DFT results

lithium tantalate (LiTaO$_{3}$) (No. 167) / r2SCAN / ΔE$_{f}$: -2.9 eV per atom; vs lab value: LiTaO3 (hexagonal, R3c): formation enthalpy = -1419.2 kJ/mol, or -2.9418 eV/atom (298 K)
Sc2BC2 (I4/mmm), -0.75% biaxial strain in the (001) plane / WC / density of states within about 0.2 eV of the Fermi energy: 0.363 states/eV per atom
CoInAl2 (Cmcm) / PBEsol+DMFT / max. long-lived d moment (PM state): 0.100 μ_B / maximum equal-time d-shell moment: 1.322 μ_B / quasiparticle mass enhancement factor m*/m$_{b}$: 1.155
Co$_{6}$SnTeSe (No. 107), FM state / HSE06 (remark: doubtful: it includes the strain energy of another functional's geometry) / ΔE$_{f}$: 0.1 eV per atom